Q: What does r²SCAN give for interstitial C at the Σ11 (113)[1-10] symmetric tilt grain boundary in L12 Al3Sc (1 solute atom per 1.11 nm²) (remark: not checked against measurements)?
A: The change in Griffith work of interfacial separation per solute atom (Rice-Wang, negative if embrittling), solute at the energetically preferred site on either fracture surface is -0.32 eV, the solute-induced change in work of separation, with the solute at its most stable site on either fracture surface is -0.05 J m⁻² and the free surface segregation energy E_seg (bulk Al3Sc interstitial reference, solute in its lowest-energy site on either fracture surface, exothermic negative) is -0.76 eV.